Calculated properties

At the DFT (PBEsol) level, neutral H(i) in InGa2SbAs2 in P3m1 (simulation box of 24 atoms) shows a density of states within about 0.4 eV of the Fermi level of 0.120 states/eV per atom.

According to HSE06@PBE, zinc-blende SnC(110) in F-43m (7.2 Å slab, dangling bonds saturated with H) has an ionization potential of 5.05 eV.

According to DFT (PBEsol), HfZrCu(100) in I4mm (7.9 Å thick film) has a work function of 3.73 eV.

At the PBEsol0 level, Sr2ZrTiO6 in Pmm2 shows a calculated band gap of 4.70 eV.

According to PET-MAD-S 1.6 (machine-learned potential), ordered Ge0.5Si0.5O2 in Cc has a volume of 15.5 Å³/atom.

At the r2SCAN meta-GGA level, Ni2TlS2 in I4/mmm shows a density of states within about 0.2 eV of the Fermi level of 0.883 states/eV per atom.

At the SevenNet-l3i5 (machine-learned potential) level, WTeMo2O12 in P4 (remark: doubtful: the cell and its end members may not have kept one structure) shows an energy of mixing from WMoO6 and TeMoO6 in the P4cc structure of 0.611 meV/atom.

At the DFT-LDA level, Zn2SnGeO6 in C2/m shows a calculated band gap of 1.58 eV.

At the DFT (PBEsol) level, Ta2O5(010) in Cmmm (19.5 Å thick film) shows a surface energy of 0.75 J/m2.

At the PET-OMAD-S (machine-learned potential) level, the (10-10) surface of Ta2Nb2BC in P-3m1 (5.4 Å film) shows a surface energy of 2.48 J/m2.

According to DFT (PBE), VCrH(010) in Cm (4.3 Å thick film) (remark: doubtful) has a calculated band gap of 0.00 eV.

According to DFT (PBEsol), CrPtTe2 in P-3m1 has a lattice constant a of 4.183 Å, a lattice constant c of 5.571 Å, a density of 9.881 g/cm³, a mean distance to the nearest neighbour of 2.764 Å and a shortest distance between two atoms of 2.757 Å.

According to r2SCAN meta-GGA, O(N) (next to 4 Ga) in Ga3AlN2P2 in Cm (1 of 8 replaced) has a lattice constant a of 11.62 Å, a lattice constant b of 3.561 Å, a lattice constant c of 6.078 Å, a mean distance from the doped site to its 4 nearest neighbours of 2.115 Å and a change in volume per atom of 0.917 %.

According to DFT (PBE), I substituting for Se (site 3 of 3) in a sheet of W2MoS3Se3 (11.1% I) has a calculated widest gap near the Fermi level of 1.017 eV and a calculated gap between filled and empty levels of 0.343 eV.

According to DFT (PBEsol), neutral v(Nb) in ordered Ta0.5Nb0.5N in P-3m1 (32-atom host supercell, chemical potentials taken from the elemental phases) has a formation energy of 2.30 eV.

According to r2SCAN meta-GGA, Mg2TiGeO6 in R3 has a lattice constant a of 5.010 Å and a lattice constant c of 13.75 Å.

At the DFT (PBEsol) level, Zn substituting for Ni (site 2 of 2) in CoNi3Si8 in Pmmm (1 in 6) shows a lattice constant a of 3.850 Å, a lattice constant b of 5.402 Å, a lattice constant c of 7.652 Å, a mean distance from the doped site to its 8 nearest neighbours of 2.451 Å and a change in volume per atom of 3.670 %.

According to SevenNet-l3i5+D3(BJ) (machine-learned potential), neutral v(Sc) in YScInN3 in Pmmm (24-atom host supercell, chemical potentials taken from the elemental phases) has a formation energy of 7.67 eV.

At the PBE+D4 level, 4H-Ag(0001) in P63/mmc (11.7 Å thick film) (remark: doubtful: the k-mesh, or the interpolation on it, may be too coarse) shows a work function of 4.47 eV. Measurements on Ag (Fm-3m) find a work function of 4.7 eV (photoelectric).

At the DFT-LDA level, Br(S) (next to 3 V) in WVS4 in P-6m2 (1 of 16 replaced) shows a density of states within about 0.4 eV of the Fermi level of 0.316 states/eV per atom.

At the DFT (PBEsol) level, neutral v(Cd) (next to 4 S) in HgCd3S3Se in P3m1 (simulation box of 32 atoms) (remark: doubtful: the moment doesn't fit the electron count, so bands are partly filled on this k-mesh) shows a net spin moment of the cell of 0.544 μB and a largest spin moment on one atom of 0.061 μB.

According to PET-OMat-S (machine-learned potential), neutral Va(Ta) in Ta2VOs in Fm-3m (32-atom host supercell, chemical potentials taken from the elemental phases) has a formation energy of 3.94 eV.

At the DFT (PBE) level, Te(Se) (4-fold site) in Ti3Se4 in P63/m (1 of 16 replaced) shows a density of states within about 0.4 eV of the Fermi level of 0.572 states/eV per atom.

According to DFT (PBE), Ru2Sb2TeS(001) in P21 (18.0 Å thick film) has a surface energy of 1.41 J/m2.

At the PW91 level, Mo(Ta) in TaNbO5 in Pm (1 of 4 replaced) (remark: doubtful: it includes the strain energy of another functional's geometry) shows a substitution energy of 3.65 eV.

At the DFT (PBE) level, ordered Na1.5Li1.5Sb(11-20) in P3m1 (12.7 Å thick film) shows a surface energy of 0.33 J/m2.

According to DFT-LDA, the (11-20) surface of NiCuSb2 in P-3m1 (8.1 Å film) has a density of states within about 0.2 eV of the Fermi level of 0.435 states/eV per atom.

According to DFT (PBEsol), InGa2Al2As5(11-20) in R3m (8.1 Å thick film) has an electron affinity of 4.14 eV.

At the DFT (PBE) level, neutral v(N) (next to 6 Sc) in Sc3TiN4 in Pm-3m (simulation box of 32 atoms) shows a mean outward shift of the defect site's first shell of neighbours of 0.064 Å and a largest shift of a host atom of 0.064 Å.

According to r2SCAN meta-GGA, GeSb2Se4(11-20) in R-3m (5.8 Å thick film) (remark: doubtful) has a density of states within about 0.2 eV of the Fermi level of 0.448 states/eV per atom.

At the PET-MAD-S 1.6 (machine-learned potential) level, Sn(Sb) (next to 4 Ga) in Ga3Al3P4Sb2 in Pmm2 (1 of 4 replaced) shows a substitution energy of 0.95 eV.

According to DFT (PBEsol), ordered Sn0.25Ge0.75 in C2/m has a shortest distance between two atoms other than H of 2.429 Å.